DFT results

GGA-PBE predicts that a (11-20) slab of BeSnAs2 (R3m) (8.0 Å film) has a mean distance to the nearest neighbour of 2.355 Å, a distance between the film's outermost nuclei of 6.667 Å and a shortest distance between two atoms of 2.215 Å.
GGA-PBEsol predicts that a (11-20) slab of NiAs-type vanadium phosphide (P63/mmc) (12.4 Å film) has a mean distance to the nearest neighbour of 2.324 Å, a distance between the film's outermost nuclei of 10.96 Å and a shortest distance between two atoms of 2.244 Å.
GGA-PBEsol predicts that the (010) surface of MnP-type PdGe (Pnma) (5.4 Å film) has a mean distance to the nearest neighbour of 2.456 Å, a distance between the film's outermost nuclei of 3.406 Å and a shortest distance between two atoms of 2.451 Å.
GGA-PBE predicts that a (110) slab of NbW6 (C2/m) (8.8 Å film) has a mean distance to the nearest neighbour of 2.645 Å, a distance between the film's outermost nuclei of 7.823 Å and a shortest distance between two atoms of 2.550 Å.
PBE+D3(BJ) gives an atomically thin sheet of SnSSe (P3m1) (2 layers) a mean distance to the nearest neighbour of 2.644 Å, a height between the outermost atoms of 8.949 Å and a mean spacing of the layers of 5.814 Å.
GGA-PBE gives a (111) slab of L12 ZrIr3 (11.5 Å film) a mean distance to the nearest neighbour of 2.764 Å, a distance between the film's outermost nuclei of 9.168 Å and a shortest distance between two atoms of 2.748 Å.
GGA-PBEsol predicts that a (110) surface slab of lithium (Li) (about 11 Å thick, with Sc for the outermost Li) has a mean distance to the nearest neighbour of 3.024 Å, a height between the outermost atoms of 9.297 Å and a distance from a replaced site to the nearest atom of the rest of the film of 3.077 Å.
r²SCAN+D3(BJ) predicts that a sheet of TaSTe (R3m) (1 layer) has a mean distance to the nearest neighbour of 2.578 Å, a height between the outermost atoms of 3.339 Å and a lattice constant a of 3.508 Å.
PBE+D3(BJ) gives a sheet of GeSe2 (P-3m1) (4 layers) a mean distance to the nearest neighbour of 2.572 Å, a height between the outermost atoms of 20.88 Å and a mean spacing of the layers of 5.947 Å.
GGA-PBEsol gives a (110) slab of Mg2SnZnO4 (I4mm) (6.5 Å film) a mean distance to the nearest neighbour of 2.016 Å, a distance between the film's outermost nuclei of 5.064 Å and a shortest distance between two atoms of 1.948 Å.
GGA-PBE gives a (11-20) slab of CuPt-type In0.5Al0.5P (6.1 Å film) a mean distance to the nearest neighbour of 2.404 Å, a distance between the film's outermost nuclei of 4.655 Å and a shortest distance between two atoms of 2.340 Å.
GGA-PBEsol predicts that a (100) slab of InGa2P3 (I-4m2) (5.9 Å film) has a mean distance to the nearest neighbour of 2.388 Å, a distance between the film's outermost nuclei of 4.495 Å and a shortest distance between two atoms of 2.344 Å.